Simulation summary

Compound	Symmetry	Case	Theory	Remark	⁷⁵As nuclear quadrupole coupling constant [MHz]
zinc-blende GaAs	F-43m	Au on Ga's site, charge 0, spin 1, about C3v symmetry, nucleus: As with 3 Ga at 2.43 to 2.46 Å and 1 Au at 2.53 Å, 2.53 Å from the atom with the most spin, mean of 3 alike	DD-PBE0 on HSE06 geometries	the ground state is unsure; sensitive to the k-mesh; rough, as it's sensitive to the k-mesh	36.4